Computed values

hydroxylated monoclinic HfO2(-111), with 2.3 terminal OH and 2.3 bridging OH per nm², surface O atom (bonded to 3 Hf, and to Si of the adsorbate; 1.4 Å below the adsorbate-free surface's top heavy atom) beside the adsorbed product of the step O-SiH2(NEt2)* + H2O → O-SiH2(OH)* + HNEt2 (earlier: SiH2(NEt2)2 binds at O-H and loses NEt2 as HNEt2), coverage 0.76 per nm² by HSE06 ΔSCF on r²SCAN+rVV10 geometries (remark: its lab check passed, but had no case like this; the product may have lower forms) -> O 1s core-level binding energy (CLBE, from the surface's pre-adsorption vacuum level, aligned to one measured peak) 535.70 eV, XPS chemical shift of O 1s from the substrate component 0.50 eV
alpha-quartz SiO2 (space group P3221), Hg on Si's site, charge -1, spin 1/2, about C2 symmetry, nucleus: O with 2 Si at 1.60 to 1.63 Å, 4.66 Å from the atom with the most spin, mean of 2 alike by hybrid DFT (HSE06) -> ¹⁷O isotropic hyperfine coupling constant -7.13 MHz, ¹⁷O anisotropic hfi parameter (A∥ − a)/2 -1.93 MHz, ¹⁷O quadrupolar coupling constant C_Q -5.29 MHz, EFG asymmetry parameter η 0.21, Voronoi spin population of the atom 0.011 electrons, s-orbital spin population in the atom's PAW sphere 0.001 electrons
near-interface Ge dangling bond (back bonds: 2 Ge, 1 O) in GeO2 on Ge(001), 0.9 Å into the Ge from interface 1, total charge -1, reaction: Ge-H → bare Ge + H in a nearby bond by HISS (remark: one path at one site in one model; a carrier stays in the bands, so the reacting atoms have another charge; not checked against measurements) -> energy of reaction (final minus initial state) 1.54 eV
cubic yttrium(III) oxide (space group #206), Al incorporated on the Y sublattice, charge +2, spin 1, on the Y site with 6 O at a mean 2.28 Å, about C2 symmetry, nucleus: Y with 6 O at 2.21 to 2.37 Å, 2.32 Å from the atom with the most spin, mean of 2 alike by hybrid DFT (HSE06) -> Voronoi spin population of the atom -0.007 electrons, s-orbital spin population in the atom's PAW sphere -0.001 electrons, spin-up minus spin-down p occupation in the atom's PAW sphere -0.004 electrons, integrated d spin density inside the atomic PAW sphere -0.008 electrons, f-projected spin magnetization within the atom's PAW sphere 0.001 electrons
WC (space group P-6m2), N migration by the interstitial mechanism, at rest N takes a site of C and pushes that atom out, in the fastest direction, nearly isotropic by PBEsol + harmonic transition-state theory on rescaled r²SCAN geometries and vibrations (remark: not checked against measurements; a lower path may have been missed; most of the impurity would be trapped at vacancies, so a measured diffusivity would be lower) -> log₁₀[D(100 °C)/(m² s⁻¹)] -37.4, log₁₀[D(400 °C)/(m² s⁻¹)] -23.2, log₁₀[D(800 °C)/(m² s⁻¹)] -16.5, Arrhenius activation energy E_a of diffusion at 400 °C 2.38 eV, log₁₀[D₀/(m² s⁻¹)] at 400 °C -5.3
hexafluorobutadiene adsorbed on bare hexagonal La2O3(0001), coverage 0.83 per nm², intact by r²SCAN+rVV10 (remark: at best metastable, as a reacted form is lower in r2SCAN+rVV10) -> distortion energy of the surface on adsorption 2.12 eV, adsorbate deformation energy 4.72 eV, interaction energy of adsorbate and substrate frozen in their adsorbed geometries -8.82 eV, non-local van der Waals contribution to the adsorption energy -0.45 eV
the reaction COH* → CO* + H* on Pt(111) by RPBE//rev-vdW-DF2 -> transition-state energy relative to the adsorbed reactant 1.01 eV
bare (0001)-oriented cobalt surface, N atom (in C6H14N; bonded to 2 C, and to 2 Co of the surface) of the adsorbed product of the step SiH3(NiPr2) → SiH3* + NiPr2*, coverage 1.19 per nm² by PBEsol ΔSCF on r²SCAN+rVV10 geometries (remark: its lab check passed, but had no case like this; the product may have lower forms) -> E_B(N 1s) (E_F = 0, calibrated to one experimental line) 397.86 eV
Hf0.5Zr0.5O2 in the monoclinic P21/c phase, clamped to the polar phase's (101) plane at +3% biaxial strain, in its own lowest orientation, one quasi-random Hf16Zr16O64 cell by DFT (r2SCAN) (remark: not checked against measurements) -> energy above the polar Pca2_1 film -57.7 meV per formula unit
fourth transition state in the aqueous cleavage of the Si-N bond of Si(NH2)(OH)2-NH2 (a cluster model of silicon nitride) by HF with H3PO4, 3 further explicit waters, etchant at 1 mol/L, its parts already together, associative path; at this point: Si-N breaks by ωB97M-V/SMD//B3LYP-D4 -> WBI(Si–N_leaving) 0.07, IAO partial charge of the central Si 1.97 e, IAO partial charge of the leaving nitrogen atom -0.86 e
ruthenium oxide (space group #136), Cl interstitial migration, at rest Cl takes a site of O and pushes that atom out, in the fastest direction, along [001] by RPBE + harmonic transition-state theory on rescaled r²SCAN geometries and vibrations (remark: not checked against measurements; run without spin, though r2SCAN would give the crystal moments; one saddle of the network is mostly a move of host atoms, with an assumed prefactor; an unconverged hop may be higher; most of the impurity would be trapped at vacancies, so a measured diffusivity would be lower; reaching this path from the most stable site may cost more) -> log₁₀[D(100 °C)/(m² s⁻¹)] -20.9, log₁₀[D(400 °C)/(m² s⁻¹)] -14.7, log₁₀[D(800 °C)/(m² s⁻¹)] -11.8, Arrhenius activation energy E_a of diffusion at 400 °C 1.03 eV, log₁₀[D₀/(m² s⁻¹)] at 400 °C -7.0
decomposition of adsorbed CH3OH to adsorbed CH3 and adsorbed OH on Mo(110) with 5.3 preadsorbed Cl atoms per nm², 1.12 nm² cell by r²SCAN+rVV10//rev-vdW-DF2 (remark: the same calculation in rev-vdW-DF2 missed its lab check on clean surfaces' barriers; a structure isn't fully relaxed; a lower path, on which other bonds change too, may exist) -> transition-state energy relative to the adsorbed reactant 1.23 eV, E_TS − E(gas-phase reactant) 0.44 eV, transition-state energy relative to that on the clean surface, both referenced to the gas phase 0.26 eV
Ir(CH2CHCHCH2)* + O* → Ir(CH2CHCHCH)* + OH* step on the (100) surface of Ir by harmonic transition-state theory on rev-vdW-DF2 (remark: this method missed its lab check on barriers) -> log10 of the forward rate coefficient in s⁻¹ per surface site at 200 °C, for unit coverages of the reactants 3.4, log10 of the forward rate coefficient in s⁻¹ per surface site at 300 °C, for unit coverages of the reactants 5.0, log10 of the forward rate coefficient in s⁻¹ per surface site at 400 °C, for unit coverages of the reactants 6.2, lg(k_rev/s⁻¹) at 300 °C, site-normalised, unit coverages 3.7
Ru2Al3 (space group I4/mmm), V on Al's site, the lowest of the inequivalent sites, rich limits set by the pure elements or spontaneous vacancies, ignoring other compounds by DFT (r2SCAN) (remark: not checked against measurements) -> heat of solution of bulk vanadium at the Ru-rich limit -0.92 eV, heat of solution of bulk vanadium at the Al-rich limit 0.35 eV
amorphous AlF3, ligand transfer F* + AlH(CH3)2 → H* + AlF(CH3)2, which hands H to a top Al atom (originally bonded to 5 F), 1.39 nm² cell by r²SCAN+rVV10 (remark: this method missed its lab check on barriers; a higher saddle may lie on the way; one site of one small amorphous model; the barrier may be largely the molecule's release from another site) -> forward activation barrier starting from the adsorbed reactant 0.97 eV, energy of the transition state relative to the isolated reactants -1.03 eV, E_a,rev (from the adsorbed products) 0.42 eV
hydroxylated α-Al2O3(0001), with 15.3 bridging OH per nm², reaction O-H* + TaF5 → O-TaF4* + HF (first ligand exchange), 1.37 nm² cell by r²SCAN+rVV10 -> ZPE(TS) − ZPE(adsorbed reactants) -0.05 eV, vibrational zero-point contribution to the saddle-point energy relative to the reactants at infinite separation -0.02 eV, reaction zero-point energy change ΔZPE (infinitely separated reactants to infinitely separated products) -0.06 eV
bare (110)-oriented tungsten surface, ordered monolayer of the carboxylic acid C7HF5O2 (R-COOH → RCOO* + ½ H2, R = pentafluorophenyl), 3.54 molecules per nm², 2 per cell by optB88-vdW on rev-vdW-DF2 geometries (remark: not checked against measurements; a carboxylate has bent over, and binds through its carbon too) -> energy of reaction per attached molecule starting from the unfunctionalised substrate and the gas (negative if downhill) -2.87 eV
a-InGaZnO (In:Ga:Zn = 3:2:1), O atom (neighbours Ga at 1.81 Å (which has 4 O), In at 2.14 Å (6 O), In at 2.21 Å (5 O); 3.12 Å from the defect) at an O vacancy (charge 0; the missing O was bonded to 1 In, 1 Ga and 2 Zn; nearest metals Ga at 1.7 Å, Zn at 2.0 Å, In at 2.4 Å, Zn at 2.5 Å and Ga at 3.2 Å), 1 eV broadening, energy scale calibrated to ZnO's measured peak by r²SCAN with a full core hole (remark: such values missed their lab check; a learned potential made the glass) -> O K-edge absorption onset at a cross section of 0.25 Mb 531.82 eV, O K-edge XAS intensity-weighted average energy (IWAE, 528–548 eV) 538.23 eV, X-ray absorption peak energy E_p (O K edge, 1st of 3 peaks) 533.9 eV, O K-edge absorption peak energy (2nd of 3 peaks) 536.0 eV, O K-edge XANES peak position (peak 3 of 3) 543.4 eV
step Ru(acac)3* → Ru(CH3C(O)CHC(CH2)O)(acac)2* + H* on the (10-15) face of ruthenium precovered by 4.1 CH3 adsorbates per nm², 1.69 nm² cell, acac: acetylacetonate by rev-vdW-DF2 (remark: this method missed its lab check on clean surfaces' barriers) -> transition-state energy relative to the adsorbed reactant 0.83 eV, transition-state energy relative to that on the clean surface, both referenced to the gas phase 2.79 eV
quartz-type germanium oxide, Y incorporated on the Ge sublattice, charge +1, spin 1, about C1 symmetry, nucleus: Ge with 4 O at 1.73 to 1.78 Å, 1.78 Å from the atom with the most spin by PBEsol on HSE06 geometries (remark: a lower, rearranged state exists; the ground state is unsure) -> ⁷³Ge quadrupolar coupling constant -9.71 MHz, Voronoi spin population of the atom -0.007 electrons
4H-carborundum (space group #186), Be incorporated on the Si sublattice, 4H polytype, charge -2, on the Si site with 4 C at 1.89 to 1.90 Å by DFT (r2SCAN) (remark: such values missed their lab check; the frozen core may make Si's shifts 10 to 20% too large) -> Si 2p core-electron binding energy shift ΔCEBE referenced to defect-free bulk (initial-state model, mean of 11 atoms at a distance of 3.0 Å from the defect centre) -0.96 eV
free-standing (101) slab of tetragonal (P42/nmc) ZrO2 with 6 cation layers, indexed on a 3.6 × 3.6 × 5.2 Å cell, bare, doped with 1 Ce for Zr per 45 Å² cell, dopants in the outermost cation layer by LDA on r²SCAN+rVV10 geometries (remark: the same calculation in r2SCAN+rVV10 missed its lab check) -> segregation energy of Ce from the film's middle, negative if favorable -0.972 eV per Ce
wurtzite AlN (space group P63mc), Cr on Al's site, charge +1, spin 1, about C3v symmetry, nucleus: N with 1 Cr at 1.86 Å and 3 Al at 1.93 to 1.94 Å, 1.86 Å from the atom with the most spin, mean of 3 alike by r²SCAN on HSE06 geometries -> C_Q(¹⁴N) 0.73 MHz, Voronoi spin population of the atom -0.004 electrons
As on Mo's site in free-standing monolayer 2H-MoS2 by r²SCAN+rVV10 (remark: not checked against measurements) -> formation energy when neutral (from solid As and bcc Mo) 5.79 eV